PBEsol ΔSCF on r2SCAN+rVV10 geometries predicts that a C atom (in C5H8O2; bonded to 3 H and C; one of 2 alike) of reacted acetylacetone (enol) (turned into C6H11O2 (with CH3 from the slab, on Si)) on α-cristobalite SiO₂(101) surface with 4.9 Si-CH₃ groups per nm² (coverage 0.61 per nm²) (remark: not checked against measurements; other products may be lower) has a ΔBE(C 1s) relative to the C bonded to 3 H and C in gaseous acacH, average of 2 such atoms of -1.59 eV.
HSE06 ΔSCF on r2SCAN+rVV10 geometries predicts that a C atom (bonded to 3 H and O) of intact adsorbed MeOH on clean α-Al₂O₃(11̄02) slab (coverage 0.82 per nm²) (remark: not checked against measurements) has a shift in carbon 1s binding energy from that of C bonded to 3 H and O in methanol vapor of -0.41 eV.